Computed values

Compound & Space group & System & Method & Remark & Result \\
\hline
dissociative electron attachment to gas-phase YHCl2 yielding H⁻ and YCl2 & - & - & B2GP-PLYP-D3(BJ)//ωB97X-D3(BJ) & not checked against measurements & thermochemical threshold energy at 0 K 2.34 eV \\
O vacancy near the monoclinic-ZrO2(001)/amorphous-SiO2 interface & - & a-SiO2 side, 0.6 Å from interface 1, local coordination 1 Si + 1 Zr & hybrid DFT (HSE06) & one site in one model; this method missed its lab check; includes rebonding & vertical level above valence band of monoclinic ZrO2 (charge -1 to 0) 3.96 eV; relaxation energy after the vertical transition (charge -1 to 0) 1.03 eV; mass-weighted displacement ΔQ between the charge states (0/-1) 3.4 amu^½ Å \\
dissociation of Rh(hfac)(CO)* into Rh(CO)* and hfac* on Rh(111) & - & hfac: hexafluoroacetylacetonate & optB88-vdW//rev-vdW-DF2 & the same calculation in rev-vdW-DF2 missed its lab check & activation barrier from the adsorbed reactant 0.72 eV \\
AlCl3(ads) on clean Mo(110) & - & non-dissociative adsorption, θ = 0.89 nm⁻² & RPA@PBEsol//r²SCAN+rVV10 & not checked against measurements; counts from the monomer, though the vapour can be largely dimers; at best metastable, as a reacted form is lower in r2SCAN+rVV10 & adsorption energy (negative if bound) -2.24 eV \\
the reaction Al(CH3)2(Cp)* → Al(CH3)2* + (Cp)* on Al/Rh-terminated RhAl(110) & - & - & optB88-vdW//rev-vdW-DF2 & the same calculation in rev-vdW-DF2 missed its lab check; only an estimate, as no saddle converged & activation barrier from the adsorbed reactant 0.18 eV; energy of the transition state relative to the gas-phase reactant -1.99 eV \\
low-density a-InGaZnO4 (ρ = 4.75 g/cm³) & - & In atom (bonded to 5 O; 3.84 Å from the defect) at interstitial H (charge +1; as a hydroxyl; nearest metals Ga at 2.4 Å, Zn at 2.6 Å, Ga at 3.2 Å, In at 3.2 Å and Ga at 3.4 Å) & DFT (r2SCAN) & not checked against measurements; a learned potential made the glass; includes a lasting rearrangement of the glass; without the cell's charged background, about 0.2 eV higher per unit of positive charge; with the core hole its sign may differ & initial-state In 1s binding-energy shift (relative to its element's mean in the defect-free film) -0.20 eV; initial-state In 1s binding-energy shift (relative to the same atom without the defect) 0.00 eV \\
Ta5 cluster adsorbed on clean MgO(100) & - & not reacted with the substrate & r²SCAN+rVV10 & this method missed its lab check; the flat form isn't level & energy of the heaped or upright form less the flat-lying form -2.37 eV \\
amorphous SiO2 with 4.1 OH per 100 Å² of surface & - & reaction O-[C3H9Si]* + Hf(OtBu)4 → O-Hf(OtBu)3* + [C3H9Si]OtBu (Hf(OtBu)4 = tetrakis(tert-butoxo)hafnium) at a full inhibitor layer of (dimethylamino)trimethylsilane (bound by SiMe3(NMe2) + H* → SiC3H9* + C2H7N; 2.8 per nm²), less one molecule per cell,, 1.45 nm² supercell, gas pressure 10 Pa & transition-state theory on HSE06-D3(BJ)//r²SCAN+rVV10 & not checked against measurements; one patch of a glass that a learned potential made; the slab has a lower form; with estimated vibrations & log10 of the rate constant of the reaction from the adsorbed state in s⁻¹ (250 °C) -20.6 \\
Ta(NH)Br2(ads) → Ta(NH)Br(ads) + Br(ads) on ε-TaN(10-11) (N termination) & - & - & RPBE//rev-vdW-DF2 & the saddle is mainly another motion than the bond's breaking & activation barrier from the adsorbed reactant 0.61 eV \\
bixbyite In2O3 & Ia-3 & interstitial Ru & DD-RSH-CAM & a lower state may be missing; less sure for a partly filled d or f shell; an unsure finite-size correction; the carriers may be the host's own; a charge may not be stable; the host's gap may be too wide; this method missed its lab check & transition level above valence band (+5/+4) 0.88 eV; transition level below conduction band (+5/+4) 2.79 eV \\
gas-phase dissociative ionization e⁻ + GaMe(tBu) → Ga(tBu)⁺ + CH3 + 2 e⁻ & - & - & PBE0-D3(BJ)//ωB97X-D3(BJ) & not checked against measurements & thermochemical threshold energy at 0 K 8.17 eV \\
SiHMe3 adsorbed on bare Co(0001) & - & non-dissociative adsorption, θ = 1.19 nm⁻² & r²SCAN+rVV10 & at best metastable, as a reacted form is lower in r2SCAN+rVV10 & net Bader charge on the adsorbate -0.05 e; work function change on adsorption -0.21 eV; magnitude of the adsorbate's Hirshfeld spin moment 0.03 μB \\
*W(OH)F4 → *WOF4 + *H on t-WSi2(112) (tetragonal phase, Si-terminated) & - & - & rev-vdW-DF2 & - & O-H distance in the transition state (breaking bond) 1.12 Å; magnitude of the transition state's imaginary frequency (rigid slab) 576 cm-1; net Bader charge on the adsorbate in the transition state -0.88 e; zero-point correction to the forward barrier -0.17 eV \\
Al-substituted wurtzite Ga0.75Sc0.25N (50% cation-site substitution) & - & no applied stress, one quasirandom Al24Sc12Ga12N48 supercell, single-domain homogeneous reversal by way of the h-BN-type structure & DFT (r2SCAN) & not checked against measurements & switching barrier 183.2 meV per formula unit; energy of the reversed state relative to the start, with the dopants left in place 2.8 meV per formula unit \\
gas-phase dissociative ionization e⁻ + AlMe(NCO) → AlMe + NCO⁺ + 2 e⁻ & - & - & PBE0-D3(BJ)//ωB97X-D3(BJ) & not checked against measurements & thermochemical threshold energy at 0 K 15.60 eV \\
H_i defect in amorphous Ga-Zn oxide, cation ratio Ga:Zn = 1:2 & - & sample #1, 156 atoms & HISS + transition-state theory with r²SCAN prefactors & a learned potential made the glass; the activation energy is too high, to judge by measurements & activation energy of the defect's diffusivity (charge +1, 100 to 400 °C) 1.25 eV; log10 of the diffusivity's Arrhenius prefactor in cm²/s (charge +1, 100 to 400 °C) -1.9 \\